Crystal	Space group	Theory	Result
AsIrLa	No. 109	PBEsol+SOC	plasma energy 2.9 eV; root mean square Fermi speed 0.34 ×10⁶ m/s; coupling weighted logarithmic mean phonon energy 9.5 meV; coupling weighted root mean square phonon energy 12 meV; lambda times mean square phonon energy 120 meV²; phonon energy below which half of lambda lies 9.4 meV
spinel MgS4Y2	No. 227	HSE	electronic permittivity 4.73; refractive index 2.18; birefringence 0.000; reflectance below the gap 0.137; electronic polarisability 22.9 Å³ per formula unit